Calculations on the neutral Hf vacancy (V_Hf) (site 3 of 3) in C6Hf5Nb in P-3m1, no. 164 (supercell of 48 atoms) with optB88-vdW yield a density of states within about 0.4 eV of the Fermi level of 0.218 states/eV per atom.

With r2SCAN meta-GGA, we obtain for a neutral Pb-on-Si antisite in PbSiGe2 in Pmn21 (32-atom cell, from the pure elements) a formation energy of 0.51 eV.

With DFT (PBEsol), we obtain for CGa2O in R3m, no. 160 a volume of 12.3 Å³ per atom.

Calculations on AsClLuTl in R3m, no. 160 with PBE+D3(BJ) yield a lattice constant a of 4.006 Å, a lattice constant c of 24.21 Å, a density of 7.253 g/cm³, a mean distance to the nearest neighbour of 2.822 Å and a mean spacing of the layers of 8.069 Å.

Calculations on Ga11InLa2 in Cm, no. 8 with PET-OMat-S (machine-learned potential) (remark: doubtful: the cell and its end members may not have kept one structure) yield an energy of mixing from LaIn6 and LaGa6 in the P4/nbm structure of 4.399 meV/atom.

With DFT (PBEsol), we obtain for an O3TlV(010) slab in Pbcm, no. 57 (thickness t = 16.4 Å) an ionization energy of 6.92 eV.

Calculations on CdP8Zn3 in C222, no. 21 with DFT (PBEsol) yield a hole mass (harmonic mean over directions) of 0.242 m_e and an energy of mixing from CdP2 and ZnP2 in the I4122 structure of 4.291 meV/atom.

Calculations on a Be atom occupying an In lattice site (Be_In) (next to 2 As and 2 P) in As3In4P in P-4m2, no. 115 (1/16 substitution) with DFT (PBEsol) yield a lattice constant a of 4.210 Å, a lattice constant c of 12.01 Å, a mean distance from the doped site to its 4 nearest neighbours of 2.275 Å and a change in volume per atom of -3.344 %.

Calculations on L12 FeNi3 with DFT (PBE) (remark: doubtful) yield a density of states within about 0.4 eV of the Fermi level of 0.876 states/eV per atom.

With DFT (PBE), we obtain for a GeSiW(001) slab in Cmcm, no. 63 (thickness t = 9.2 Å) a density of states within about 0.2 eV of the Fermi level of 0.615 states/eV per atom.

With PBE+D3(BJ), we obtain for the neutral As vacancy (V_As) (site 1 of 2) in Al5As2GaN4 in P3m1, no. 156 (36-atom supercell, elemental reference states) (remark: doubtful: it includes the strain energy of another functional's geometry) a formation energy of -0.08 eV.

Calculations on the (100) surface of beta-Ga2O3 in C2/m (17.9 Å film) with DFT (PBEsol) yield a surface energy of 0.60 J/m².

With DFT (PBEsol), we obtain for a wurtzite GaP(11-20) slab (thickness t = 3.8 Å) a mean distance to the nearest neighbour of 2.282 Å, a distance between the film's outermost nuclei of 2.285 Å and a shortest distance between two atoms of 2.282 Å.

Calculations on the (11-20) surface of TaC in P63/mmc (3.7 Å film) with DFT (PBE) yield a work function of 3.83 eV. As measured, TaC (Fm-3m) has a work function of 3.8 eV.

Calculations on the (100) surface of Ni2MnGa in I4/mmm (5.7 Å film) with DFT (PBE) yield a work function of 4.39 eV.

With DFT (PBE), we obtain for Ti3MoCo2 in Fmm2 a volume of 14.4 Å³ per atom.

With GFN1-xTB (tight binding), we obtain for a Ta atom occupying a Nb lattice site (Ta_Nb) in NbS4W in P-6m2, no. 187 (25% Ta doping) a density of states within about 0.4 eV of the Fermi level of 0.462 states/eV per atom.

Calculations on a neutral N interstitial in wurtzite AlN in P63mc (48-atom cell) with r2SCAN meta-GGA yield a computed widest gap near the Fermi level of 2.363 eV and a computed gap between filled and empty levels of 1.068 eV. In experiments on undoped AlN (adamantine, P63mc), the band gap is 6.2 eV (300 K).

Calculations on a LiMg2(0001) slab in P63/mmc, no. 194 (thickness t = 15.1 Å) with DFT (PBE) yield a mean distance to the nearest neighbour of 3.087 Å, a distance between the film's outermost nuclei of 12.69 Å and a shortest distance between two atoms of 3.068 Å.

With PBE+D3(BJ), we obtain for the (11-20) surface of CuPt-ordered InGaAs2 in R3m (8.3 Å film) a computed smallest direct gap of 1.036 eV. Experimentally, bulk Ga0.5In0.5As (alloy, F-43m) has a band gap of 0.75 eV.

Calculations on HfTiZr2O8 in I-42m with HSEsol yield a computed widest gap near the Fermi level of 5.132 eV and a computed gap between filled and empty levels of 5.132 eV.

Calculations on a Ni3Sn4(001) slab in C2/m, no. 12 (thickness t = 5.0 Å) with DFT-LDA yield a density of states within about 0.2 eV of the Fermi level of 0.722 states/eV per atom.

With DFT-LDA, we obtain for the neutral Se self-interstitial (Se_i) in PbSe2Sn in R-3m, no. 166 (28-atom supercell, elemental reference states) (remark: doubtful) a formation energy of 1.92 eV.

Calculations on Se4TiZr in P2/m, no. 10 with rev-vdW-DF2 yield a density of states within about 0.4 eV of the Fermi level of 0.252 states/eV per atom.